{"formula": "F in a subsurface interstitial site below the mixed Si–Ti terminated (131) face of C54-phase TiSi2", "case": "axes a < b < c, the most weakly bound atom of an adsorbed layer of 5.4 F atoms/nm² (4 per cell), with the others left on the surface, most stable site 2.15 to 4.3 Å deep", "xc": "rev-vdW-DF2", "remark": "metastable, as a structure with a displaced host atom lies lower", "F local vibrational mode (LVM) frequency, lowest of three, host frozen [cm^-1]": 225, "ν_mid(F) (middle of 3 modes, fixed host) [cm^-1]": 302, "highest of the three vibrational frequencies of F (host atoms fixed) [cm^-1]": 418}
{"formula": "transition state of F penetration into the stepped Rh(211) surface", "case": "1.4 F atoms/nm², between its most stable site up to 2.15 Å deep and that 2.15 to 4.3 Å deep", "xc": "rev-vdW-DF2", "remark": "the saddle leads to a state with a displaced host atom", "frequency ν of the softer of the two F vibrations perpendicular to the diffusion path, host held fixed [cm^-1]": 318, "vibrational wavenumber of F in the frozen host (upper of two modes normal to the path) [cm^-1]": 407}